First-principles data

According to PBEsol on HSE06 geometries, a N_O-V_La pair in hexagonal lanthanum oxide [#164] (q = +1, S = 1/2, 4-fold coordinated O site with a mean La–O distance of 2.39 Å, approximate C1 symmetry) has a net spin on all the La atoms of 0.05 electrons, a net spin on all the N atoms of 0.59 electrons and a net spin on all the O atoms of 0.36 electrons.